First-principles data

1. 16-formula-unit rock-salt MgO cell with 2 Al on the Mg sublattice and 1 empty Mg site, zero-stress geometry in I4/mmm, lowest-energy atomic arrangement found, axes chosen so that a$_{pc}$ ≤ b$_{pc}$ ≤ c$_{pc}$: PBEsol on r²SCAN+rVV10 geometries (remark: not checked against measurements) mean Born effective charge Z*$_{aa}$ of Mg 1.94 e, mean Born effective charge Z*$_{bb}$ of Mg 1.97 e, average Born effective charge of Mg along the c axis 1.97 e, mean Born effective charge Z*$_{aa}$ of Al 3.09 e, mean Born effective charge Z*$_{bb}$ of Al 2.72 e, average Born effective charge of Al along the c axis 2.72 e